{"formula": "orthorhombic C₁₀H₄F₂O₂S", "sg": "#62", "xc": "SevenNet-0 (machine-learned potential)", "remark": "doubtful: it includes the strain energy of another functional's geometry", "energy of formation [eV per atom]": -0.3}
{"formula": "trigonal AlO₃Sn", "sg": "#162", "xc": "RPA@r2SCAN", "energy of formation [eV per atom]": -2.4}
{"formula": "Ir2PtNi", "sg": "P4/mmm", "xc": "DFT-HSE06", "energy of formation [eV per atom]": 0.1}
{"formula": "orthorhombic Ag₂GaMnSe₄", "sg": "#40", "xc": "DFT-PBEsol", "energy of formation [eV per atom]": -0.3}
{"formula": "HoAs2O4Cl", "sg": "P4/mmm", "xc": "SevenNet-0 (machine-learned potential)", "energy of formation [eV per atom]": -1.8}
{"formula": "rhombohedral MgPb₄S₂Se₃", "sg": "#160", "xc": "DFT-r2SCAN", "energy of formation [eV per atom]": -0.7}
{"formula": "tetragonal InLaO₄Sr", "sg": "#107", "xc": "TPSS", "energy of formation [eV per atom]": -2.6}
{"formula": "tetragonal AgBaIn₆", "sg": "#123", "xc": "MS2", "remark": "doubtful: it includes the strain energy of another functional's geometry", "energy of formation [eV per atom]": -0.3}
{"formula": "C14H8S2", "sg": "P21/c", "xc": "r2SCAN+D4", "energy of formation [eV per atom]": 0.0}
{"formula": "rhombohedral MgMoN₂", "sg": "#166", "xc": "r2SCAN+D3(BJ)", "energy of formation [eV per atom]": -0.9}
{"formula": "tetragonal As₂BaCo₆", "sg": "#123", "xc": "BEEF-vdW", "remark": "doubtful", "energy of formation [eV per atom]": -0.2}
{"formula": "tetragonal Ir₂LaSn₂", "sg": "#139", "xc": "SCAN", "remark": "doubtful: it includes the strain energy of another functional's geometry", "energy of formation [eV per atom]": -0.6}